Calculated properties

## Fe2LaCsO5 (P21/c)
r2SCAN+U results
crystallographic density D_x: 5.56 g/cm3